formula; space group; system; functional; remark; substitution energy E_sub [eV]
monoclinic Al2In3N3P2; No. 8; substitutional Zn impurity at the In site (Zn_In) (site 2 of 3), 1 in 9; HSE; doubtful: it includes the strain energy of another functional's geometry; 0.3
Sr3Au9Ag2; C2/m; Zn substituting for Au (8-fold site), 1 in 18; HSE; -; -0.1
orthorhombic SnZnKCs; No. 38; substitutional Na impurity at the K site (Na_K), 1 in 8; r²SCAN; -; 0.3
cubic Ag3SO4F; No. 215; substitutional Na impurity at the Ag site (Na_Ag), 1 in 12; GGA-PBEsol; -; -3.6
Al6C3N2; R-3m; Se substituting for C (6-fold site), 1 in 12; r²SCAN; -; 2.7
bcc elemental iron; -; W on a lattice site (W_Fe), 1 in 32; r2SCAN+rVV10; -; 0.5
ceria (cerium(IV) oxide); -; substitutional C impurity at the O site (C_O), 1 in 32; r²SCAN; -; 8.7
triclinic Sn3Ta2Se10; No. 2; substitutional In impurity at the Sn site (In_Sn) (site 1 of 2), 1 in 6; rVV10; -; 0.0